With PBEsol, we obtain for Al2 Co1 W1 (P4/mmm) (remark: without LO-TO splitting) a highest phonon wavenumber at q = 0 (without LO–TO splitting) of 376 cm-1.